When the gas-phase reaction Ti(NHMe)4 → TiH(NHMe)3 + HN=CH2 is calculated with ωB97M-V//PBE0-D3(BJ) (remark: not checked against measurements), the ΔH_298K for the reaction is 195.9 kJ/mol, the Gibbs free energy of reaction at 298 K and 1 bar is 148 kJ/mol, the Gibbs free energy of reaction at 500 K and 1 bar is 115 kJ/mol and the Gibbs free energy of reaction at 700 K and 1 bar is 81 kJ/mol.
When Hf(OEt)4 adsorbed on amorphous SiO2 with 4.1 F per nm² (not dissociated, surface concentration 0.69E14 cm-2) is calculated with ωB97M-V//r²SCAN+rVV10 (remark: not checked against measurements; one small patch, and a learned potential made the glass; counts from the monomer, though the vapour can be largely dimers; the surface is metastable, as it has a lower form), the adsorption energy E_ads (negative = exothermic) is -1.54 eV.
We ran ωB97M-V on a saddle from the learned potential OrbMol-v2 on the insertion MoO2I2(g) + SiH2(g) → MoO2(SiH2I)I(g) (remark: not checked against measurements; DFT didn't confirm this saddle) and found that its ΔEel(separated reactants → TS) for step 2 of 2 on the singlet potential energy surface is -184.2 kJ/mol.
We ran ωB97M-V//ωB97X-D3(BJ) on the gas-phase dissociative ionization e⁻ + ZnMe(dmae) → Zn(dmae)⁺ + CH3 + 2 e⁻ (dmae: 2-dimethylaminoethoxo) (remark: not checked against measurements) and found that its Eth (thermochemical, 0 K) is 9.79 eV.
When Li2Ta3N5 (space group C2/m) (crystal structure from r²SCAN, cell edges b, c, a in order of increasing length) is calculated with r²SCAN + SOC, the ⟨vF⟩ is 6.26 ×10⁵ m/s.
When the reaction [CH3S]* + Hf(NMe2)4 → NMe2* + [CH3S]Hf(NMe2)3 (Hf(NMe2)4 = tetrakis(dimethylamido)hafnium) at a full inhibitor layer of methanethiol (bound by MeSH + OH* → CH3S* + H2O; 3.3 per nm²), less one molecule per cell, on amorphous HfO2 with 6.7 OH per 100 Å² of surface (simulation cell cross-section 1.19 nm²) is calculated with r²SCAN+rVV10 (remark: not checked against measurements; from a constrained structure, not a true saddle; one patch of a glass that a learned potential made; the products lie above the transition state), the energy of the transition state with respect to the separated reactants is -0.66 eV.
When LaZnGa (space group P63/mmc) (r2SCAN structure) is calculated with r²SCAN + SOC, the resistivity–mean free path product for transport along a, constant-λ approximation is 28.5 ×10⁻¹⁶ Ω m², the c-axis ρ₀λ figure of merit in the constant-mean-free-path approximation is 37.7 ×10⁻¹⁶ Ω m² and the ratio λ/⟨σ⟩ of mean free path to direction-averaged conductivity (constant λ) is 31.0 ×10⁻¹⁶ Ω m².
When an O vacancy (charge +1; the missing O was bonded to 1 In and 3 Zn; nearest metals Zn at 1.8 Å, Zn at 2.0 Å, Zn at 2.4 Å, In at 2.6 Å and Zn at 3.1 Å) in a-In-Zn-O (cation ratio In:Zn = 1:3) is calculated with r²SCAN (remark: not checked against measurements; a learned potential made the glass; it may ionize in a larger cell; this form is never the stable one in HSE06), the rms EPR linewidth ΔB_rms (whole pattern, In, Ga and H hyperfine structure) is 20.2 mT, the RMS field spread σB of the whole In, Ga and H EPR hyperfine pattern about its center of gravity (largest single-nucleus contribution excluded) is 17.3 mT and the spin participation ratio (as a fraction of a cell of about 150 atoms) is 0.114.
We ran r²SCAN on an O atom (bonded to 1 In, 1 Ga and 1 Zn at 1.81 to 2.09 Å) in amorphous InGaZnO4 (cooled at 3 K/ps) (defect-free, quenched sample 5) (remark: such values missed their lab check; a learned potential made the glass) and found that its nuclear quadrupole coupling constant C_Q of ¹⁷O is 5.03 MHz and its EFG asymmetry parameter η is 0.14.
When the reaction Mg* + Cl* + HCOOH(g) → Mg(HCOO)* + HCl(g) at a top Mg atom (originally bonded to 5 Cl) on (10-14) MgCl2 (1.56 nm^2 surface supercell) is calculated with rev-vdW-DF2//r²SCAN+rVV10 (remark: not checked against measurements), the reaction energy ΔE for taking up the ligand is -0.13 eV.
When the reaction AlBrCl2* → AlCl2* + Br* on Al-terminated γ-TiAl(110) is calculated with optB88-vdW//rev-vdW-DF2 (remark: the same calculation in rev-vdW-DF2 missed its lab check), the transition-state energy relative to the adsorbed reactant is 0.15 eV and the transition-state energy referenced to the vapor-phase reactant is -1.89 eV.
When a free-standing 0.65 nm thick (0001) film of osmium (space group P6_3/mmc) (3 monolayers, 300 K, transport along [1-100]) is calculated with RPBE on rescaled r²SCAN geometries (remark: not checked against measurements), the ballistic conductance per unit width is 12.1 G₀/nm, the Sharvin conductance per unit cross section GSh/A is 1.44 ×10¹⁵ S/m², the (G_bal/A)/(G_bal/A)_bulk is 1.29 and the (σ/τ)/(σ/τ)_bulk at equal constant τ is 1.08.